First-principles data

With rev-vdW-DF2, we obtain for an antiparallel bilayer of SnS2 on ZrS2 in AbC AcB stacking (sites lettered from the bottom, anions in capitals, strained to a common lattice) (remark: not checked against measurements) a VBM relative to the vacuum level above of -6.597 eV and an EC − E_vac,top of -5.461 eV.
Calculations on an antiparallel ZrS₂/H-MoTe₂ heterobilayer with AbA BaC stacking (ZrS₂ on top) (stacking sequence read from the bottom up, capital letters denote anions, lattice-matched by strain) with rev-vdW-DF2 with spin-orbit coupling (remark: not checked against measurements; rough, as the gap is nearly or fully closed) yield an energy of the valence band top at K measured from the vacuum level above of -5.492 eV, a layer-projected weight of the valence band maximum (VBM) on layer 1 from the bottom of 100 %, a layer-projected weight of the valence band maximum (VBM) on layer 2 from the bottom of 0.00 %, an E_CBM(M) − E_vac (top side) of -5.606 eV, a fraction of the CBM state localized on layer 1 from the bottom of 4 % and a fraction of the CBM state localized on layer 2 from the bottom of 96 %.